{"formula": "BaZrO3 (perovskite, 8 f.u. cell, 2 Sn in place of Zr)", "case": "one quasi-random cell, stress-free, space group Cmcm, pseudocubic axes a ≤ b ≤ c, single domain at 0 K and fixed strain", "xc": "LDA", "remark": "not checked against measurements", "permittivity between fields of ±1 MV/cm (along c)": 39.5, "polarization induced by 1 MV/cm (along c) [μC/cm²]": 3.41, "energy density stored at 1 MV/cm (along c) [J/cm³]": 1.69}
{"formula": "perovskite BaTiO3 with 1 In for Ti and 1 Ta for Ti in 8 formula units", "case": "lowest arrangement found, stress-free, space group Cm, pseudocubic axes a ≤ b ≤ c, single domain at 0 K and fixed strain", "xc": "r2SCAN+rVV10 with PBEsol's Born charges and ε∞", "remark": "this method missed its lab check; seems to include a switch that may be irreversible; the cell is polar, so this may be a frozen ferroelectric's response", "permittivity between fields of ±1 MV/cm (along b)": 120, "polarization induced by 1 MV/cm (along b, in the stiffer sense) [μC/cm²]": 4.43, "energy density stored at 1 MV/cm (along b, in the stiffer sense) [J/cm³]": 2.08, "polarization induced by 1 MV/cm (along b, in the softer sense) [μC/cm²]": 16.60, "energy density stored at 1 MV/cm (along b, in the softer sense) [J/cm³]": 5.32}
{"formula": "a (001) superlattice of anatase TiO2 and ZrO2", "case": "5 and 1 cation planes in turn, stress-free, space group C2221, the ideal anatase cell's axes a ≤ b, single domain at 0 K and fixed strain", "xc": "LDA", "remark": "the same calculation in r2SCAN+rVV10 missed its lab check; functionals disagree on whether it's polar", "permittivity between fields of ±1 MV/cm (normal to the layers)": 22.3, "polarization induced by 1 MV/cm (normal to the layers) [μC/cm²]": 1.88, "energy density stored at 1 MV/cm (normal to the layers) [J/cm³]": 0.93}
{"formula": "anatase TiO2 with 1 In for Ti and 1 interstitial Li in 16 formula units", "case": "lowest arrangement found, stress-free, space group Pmm2, the ideal anatase cell's axes a ≤ b, single domain at 0 K and fixed strain", "xc": "LDA", "remark": "the same calculation in r2SCAN+rVV10 missed its lab check; functionals give different space groups; the cell is polar, so this may be a frozen ferroelectric's response", "permittivity between fields of ±1 MV/cm (along b)": 71.7, "polarization induced by 1 MV/cm (along b) [μC/cm²]": 6.26, "energy density stored at 1 MV/cm (along b) [J/cm³]": 2.81}
{"formula": "perovskite-phase SrZrO3 with 1 aluminum and 1 niobium co-substituted for zirconium in every 8 formula units", "case": "lowest-energy arrangement found, stress-free, space group P-1, pseudocubic axes with a ≤ b ≤ c, single domain at 0 K, clamped strain", "xc": "LDA", "remark": "not checked against measurements", "permittivity between fields of ±1 MV/cm (along b)": 53.0, "polarization induced by 1 MV/cm (along b) [μC/cm²]": 4.61, "energy density stored at 1 MV/cm (along b) [J/cm³]": 2.31}
{"formula": "perovskite-phase BaZrO3 with 1 bismuth and 1 lithium co-substituted for barium in every 8 formula units", "case": "lowest-energy arrangement found, stress-free, space group P4mm, pseudocubic axes with a ≤ b ≤ c, single domain at 0 K, clamped strain", "xc": "r2SCAN+rVV10 with PBEsol's Born charges and ε∞", "remark": "not checked against measurements; the cell is polar, so this may be a frozen ferroelectric's response", "permittivity between fields of ±1 MV/cm (along b)": 34.2, "polarization induced by 1 MV/cm (along b) [μC/cm²]": 2.94, "energy density stored at 1 MV/cm (along b) [J/cm³]": 1.47}
{"formula": "BaTiO3-based perovskite alloy with 4 Bi on the Ba sublattice and 4 Sc on the Ti sublattice per 8 formula units", "case": "one SQS realization, stress-free, space group Cc, pseudocubic lattice axes a ≤ b ≤ c, monodomain at 0 K, mechanically clamped", "xc": "r2SCAN+rVV10 with PBEsol's Born charges and ε∞", "remark": "this method missed its lab check; the cell is polar, so this may be a frozen ferroelectric's response", "permittivity between fields of ±1 MV/cm (along b)": 48.0, "polarization induced by 1 MV/cm (along b, in the stiffer sense) [μC/cm²]": 3.99, "energy density stored at 1 MV/cm (along b, in the stiffer sense) [J/cm³]": 1.97, "polarization induced by 1 MV/cm (along b, in the softer sense) [μC/cm²]": 4.32, "energy density stored at 1 MV/cm (along b, in the softer sense) [J/cm³]": 2.20}
{"formula": "a (110) superlattice of perovskite SrTiO3 and CaTiO3", "case": "3 and 1 cation planes in turn, stress-free, space group Pnc2, pseudocubic axes a ≤ b, single domain at 0 K and fixed strain", "xc": "PBEsol", "remark": "the same calculation in r2SCAN+rVV10 missed its lab check; the cell is polar, so this may be a frozen ferroelectric's response; omits the quantum motion that keeps real SrTiO3 non-polar", "permittivity between fields of ±1 MV/cm (normal to the layers)": 229, "polarization induced by 1 MV/cm (normal to the layers) [μC/cm²]": 20.16, "energy density stored at 1 MV/cm (normal to the layers) [J/cm³]": 7.12}
{"formula": "SrZrO3 (perovskite, 8 f.u. cell, 4 Sn in place of Zr)", "case": "single-domain crystal at 0 K modeled by one zero-stress SQS, strain held fixed, space group P-1, pseudocubic lattice constants a ≤ b ≤ c", "xc": "LDA", "remark": "not checked against measurements", "permittivity between fields of ±1 MV/cm (along a)": 23.0, "polarization induced by 1 MV/cm (along a) [μC/cm²]": 1.95, "energy density stored at 1 MV/cm (along a) [J/cm³]": 0.97}
{"formula": "SrZrO3-based perovskite alloy with 1 Y on the Zr sublattice and 1 F on the O sublattice per 8 formula units", "case": "lowest-energy configuration found, zero stress, space group P1, pseudocubic axes a ≤ b ≤ c, single-domain response at 0 K and constant strain", "xc": "LDA", "remark": "not checked against measurements; the cell is polar, so this may be a frozen ferroelectric's response", "permittivity between fields of ±1 MV/cm (along a)": 34.8, "polarization induced by 1 MV/cm (along a, in the stiffer sense) [μC/cm²]": 2.99, "energy density stored at 1 MV/cm (along a, in the stiffer sense) [J/cm³]": 1.49, "polarization induced by 1 MV/cm (along a, in the softer sense) [μC/cm²]": 3.00, "energy density stored at 1 MV/cm (along a, in the softer sense) [J/cm³]": 1.50}
{"formula": "perovskite CaTiO3 with 1 Zn for Ti and 2 La for Ca in 8 formula units", "case": "lowest arrangement found, stress-free, space group P1, pseudocubic axes a ≤ b ≤ c, single domain at 0 K and fixed strain", "xc": "r2SCAN+rVV10 with PBEsol's Born charges and ε∞", "remark": "this method missed its lab check; the perovskite cell's tilts and polarity may come from its cation order; the cell is polar, so this may be a frozen ferroelectric's response; r2SCAN+rVV10 overestimates undoped CaTiO3's permittivity", "permittivity between fields of ±1 MV/cm (along a)": 127, "polarization induced by 1 MV/cm (along a, in the stiffer sense) [μC/cm²]": 11.17, "energy density stored at 1 MV/cm (along a, in the stiffer sense) [J/cm³]": 4.88, "polarization induced by 1 MV/cm (along a, in the softer sense) [μC/cm²]": 11.22, "energy density stored at 1 MV/cm (along a, in the softer sense) [J/cm³]": 4.72}
{"formula": "Ruddlesden-Popper Sr5Ti4O13 with 1 Sr replaced by La and 1 Ti replaced by Sc per 2 formula units", "case": "lowest-energy configuration found, zero stress, SG P1, ideal RP axes a ≤ b, single-domain, 0 K, strain held fixed", "xc": "r2SCAN+rVV10 with PBEsol's Born charges and ε∞", "remark": "this method missed its lab check; the cell is polar, so this may be a frozen ferroelectric's response", "permittivity between fields of ±1 MV/cm (along a)": 144, "polarization induced by 1 MV/cm (along a, in the stiffer sense) [μC/cm²]": 11.41, "energy density stored at 1 MV/cm (along a, in the stiffer sense) [J/cm³]": 4.57, "polarization induced by 1 MV/cm (along a, in the softer sense) [μC/cm²]": 13.94, "energy density stored at 1 MV/cm (along a, in the softer sense) [J/cm³]": 4.31}